DFT results

When V5W3Pd4 (#44) is calculated with optB88-vdW (remark: doubtful: it includes the strain energy of another functional's geometry), the total energy with respect to the I4mm configuration with 50% unlike-atom pairs is -74.93 meV atom⁻¹.